First-principles data

LaAuIn(10-10) surface (P-62m), La-terminated, with Au beneath by r²SCAN -> workfunction 2.99 eV
Lu0.042Ga1.958O3 (C2/m), random solid solution by r²SCAN -> mean Ga–O NN distance 1.94 Å, mean Lu–O NN distance 2.18 Å
Ca2RhAl (R3m) by r2SCAN+rVV10 -> layer strain upon isolation from the bulk 1.5 %, interlayer d-spacing of the bulk 7.51 Å, d_min (interlayer, atom to atom) 4.24 Å
CaB4O7 (Pmn21), C on O's site, site 4b at 0.23 0.86 0.66 by r2SCAN with HSE06 band edges (remark: further charges may be stable) -> ZPL for capture of a valence-band hole (initial charge state -2) 5.16 eV, relaxation energy for hole capture in charge state -2 1.29 eV, average phonon energy for hole capture in charge state -2 111 meV, lower bound to the Huang-Rhys S factor for hole capture at a centre in charge state -2 11.7, classical barrier ΔEb for non-radiative hole capture in the -2 charge state 2.89 eV, free-to-bound emission peak (radiative hole capture, initial q = -2) 3.87 eV
HgZnS2 (Cm), S on Zn's site, site 2a at 0.49 0 0.48, in the growth that favours it most by r2SCAN with HSE06 band edges (remark: further charges may be stable) -> defect formation energy E^f for a mid-gap Fermi level 2.01 eV
BaAl(BO3)F2 (P-62c), V_Al by r2SCAN with HSE06 band edges -> (−/2−) defect level above the top of the valence band 2.63 eV, (−/2−) defect level below the bottom of the conduction band 5.67 eV, (2−/3−) defect level above the top of the valence band 3.41 eV, (2−/3−) defect level below the bottom of the conduction band 4.89 eV
Sr3Cr2O8 (C2) by r2SCAN+U -> energy above the convex hull 0.0 meV/atom, mass per unit volume 4.57 g/cc
SrTiO3 (R-3c), N_O by HSE06 (remark: further charges may be stable; By its imaginary polar vibration the perfect crystal would distort at 0 K, and these numbers are for the undistorted form) -> (3+/2+) defect level above the top of the valence band 1.10 eV, (3+/2+) defect level below the bottom of the conduction band 2.30 eV, (2+/−) defect level above the top of the valence band 1.60 eV, (2+/−) defect level below the bottom of the conduction band 1.80 eV